Computed values

At the r2SCAN+rVV10 level, triclinic C₂₁H₁₂ClN₃O in P1̄ shows a mean atomic volume of 11.0 Å3/atom.
According to r2SCAN+rVV10, orthorhombic Na₂PbInCl₅ in Cmc2₁ has a mean atomic volume of 28.5 Å3/atom.